{"formula": "fully H-terminated Si(110) surface dosed with a further 9.6 H atoms per nm²", "case": "recoil ejection of H from the surface, kick along the outward normal to the H atom, which has 1 H-Si bond to the surface and is outermost, 1.25 nm² cell at 0 K", "xc": "PBEsol on r²SCAN geometries", "remark": "the same calculation in r2SCAN missed its lab check on differences between elements' cohesive energies", "neutral H removal energy at frozen geometry [eV]": 3.77}
{"formula": "rearranged form of bare monoclinic HfO2(001), then modified (O replaced by S: 2.8 per nm²)", "case": "recoil ejection of HfS from the surface, kick along the outward normal to the group HfS as a whole with ligands that it shared with its neighbours, which has 4 Hf-O, 1 Hf-S and 1 S-Hf bonds to the surface and whose Hf lies 1.16 Å below the highest atom, 1.06 nm² cell at 0 K", "xc": "r²SCAN", "remark": "not checked against measurements", "neutral HfS removal energy at frozen geometry [eV]": 19.49}